Calculated properties

Task: estimate the HSE12s result for monoclinic As1 P1 Po3 (P2/c) (ε<sub>biax</sub> = +2.25% in the (100) plane).
Answer: theoretical band gap 0.0 eV

Task: estimate the HSE06 result for rhombohedral Cd3 Se1 Sn1 Te3 (R3m).
Answer: theoretical band gap 0.0 eV

Task: estimate the ωB97X result for rhombohedral As2 B7 Bi3 Sb2 (R3m) (remark: doubtful: the k-mesh, or the interpolation on it, may be too coarse).
Answer: theoretical band gap 9.1 eV

Task: estimate the HSE06@PBE result for hexagonal S1 Te1 W1 (P6<sub>3</sub>mc).
Answer: theoretical band gap 1.0 eV

Q: What does LDA give for ScInTe3 (Cmc21) (-1.5% uniaxial strain along [100])?
A: The theoretical band gap is 0.3 eV.

Task: estimate the PBEsol result for hexagonal As2 Li1 Pd1 Sr2 (P-6m2).
Answer: theoretical band gap 0.0 eV

Q: What does HSE06 give for tetragonal Mg1 Na2 Sn1 Te4 (I-4) (remark: doubtful: it relaxed to a cell whose proportions differ from the given one's by over 8%)?
A: The theoretical band gap is 2.3 eV.

Q: What does r2SCAN50 give for monoclinic Sb1 Se2 (C2/m) (ε<sub>biax</sub> = +3% in the (001) plane)?
A: The theoretical band gap is 3.4 eV.

Task: estimate the rev-vdW-DF2 result for trigonal Ge1 S4 Se6 Sn4 (P3m1) (remark: doubtful: the gap is so narrow that the bands may be crossed or inverted).
Answer: theoretical band gap 0.1 eV

Task: estimate the DD-RSH-CAM result for triclinic C<sub>18</sub>H<sub>10</sub>Cl<sub>2</sub>O<sub>2</sub>Se<sub>2</sub> (P-1) (pressurized to 2 GPa).
Answer: theoretical band gap 2.4 eV

Task: estimate the HSE06+D3(BJ) result for monoclinic C<sub>2</sub>H<sub>2</sub>N<sub>6</sub>O<sub>4</sub> (P2<sub>1</sub>/c) (pressurized to 2 GPa).
Answer: theoretical band gap 4.8 eV

Q: What does N12 give for monoclinic C<sub>16</sub>H<sub>24</sub>Br<sub>4</sub>CuN<sub>2</sub> (C2)?
A: The theoretical band gap is 0.5 eV.

Task: estimate the HSE06 result for hexagonal Al1 Ga1 Np1 (P6<sub>3</sub>/mmc).
Answer: theoretical band gap 0.0 eV

Q: What does r2SCANh give for triclinic Br3 Cl1 Ge4 O4 Zn2 (P1) (pressurized to 8 GPa)?
A: The theoretical band gap is 2.8 eV.

Task: estimate the HSE06 result for orthorhombic F5 H1 Hf1 K2 (Amm2).
Answer: theoretical band gap 6.5 eV

Q: What does HSE06 give for K3BiAs6Se12 (P-3) (+2% uniaxial strain along [1-100])?
A: The theoretical band gap is 2.1 eV.